DFT results

formula, symmetry, case, measured, functional, electron work function [eV]
(001) tetragonal Rh2LaCaGe2 surface, #129, -, -, r²SCAN, 2.28
(001) tetragonal Bi2Th surface, #129, -, -, r2SCAN+rVV10, 4.70
(001) tetragonal Hf3Te2 surface, #139, -, -, r²SCAN, 4.04
(100) rock-salt ThN surface, -, -, ThN (Fm-3m): work function 3.1 eV, r2SCAN+rVV10, 2.53
(101) C16 Al2Cu surface, -, -, -, r²SCAN, 4.62
LaY3, Pm-3m, (111) surface, -, GGA-PBE, 3.20
(0001) rhombohedral RuLiGe surface, #166, -, -, r²SCAN, 2.72
LiY2Rh3, R-3m, (01-12) surface, -, r²SCAN, 3.18
(11-20) hexagonal GaNi3Sb surface, #187, spin-unpolarized, -, r²SCAN, 4.74
(100) cubic ZrP surface, #225, -, -, r2SCAN+rVV10, 3.80
(110) L21 SnTiPd2 surface, -, -, -, r2SCAN+rVV10, 4.49
(101) tetragonal Ni2YSi2 surface, #139, spin-unpolarized, -, r²SCAN, 3.34
(101) orthorhombic TiP2 surface, #62, -, -, r²SCAN, 4.43
La2Sb, I4/mmm, (001) surface, -, r2SCAN+rVV10, 2.41
(111) orthorhombic Ru2ThB2 surface, #70, -, -, r²SCAN, 3.13
(001) tetragonal Ru2SrAs2 surface, #139, -, -, GGA-PBE, 1.67
(111) face-centered cubic Au surface, -, -, "work function 5.31 eV (fcc, (111) face)", r²SCAN, 5.21
(100) tetragonal Au3SrGe surface, #129, -, -, GGA-PBE, 4.12
(001) tetragonal Au2Pd2Mg3 surface, #139, -, -, r²SCAN, 4.83
LaMo3B3, Pm-3n, (211) surface, -, r²SCAN, 3.42
(100) monoclinic ZnPd2Ba2 surface, #15, -, -, r²SCAN, 2.10
LuIr2Ge2, I4/mmm, "(001) surface, another cut", -, r2SCAN+rVV10, 3.07
(010) orthorhombic NbTaCsS4 surface, #25, -, -, r²SCAN, 0.73
(221) cubic PtY surface, #221, -, -, r2SCAN+rVV10, 3.15
(001) B19 PtV surface, -, -, -, r2SCAN+rVV10, 4.94
LaRh2As2, P4/nmm, (101) surface, -, GGA-PBE, 3.04
(112) orthorhombic IrHfSi surface, #62, -, -, r²SCAN, 4.38
(111) orthorhombic GaSc surface, #63, -, -, GGA-PBE, 4.00
(10-12) SnHf2N MAX phase surface, -, -, -, r²SCAN, 3.86
(110) tetragonal AlPrGe surface, #109, -, -, r²SCAN, 3.68
(111) cubic La2P surface, #225, -, -, r2SCAN+rVV10, 2.43
(112) monoclinic Mo2N3 surface, #12, -, -, r²SCAN, 4.25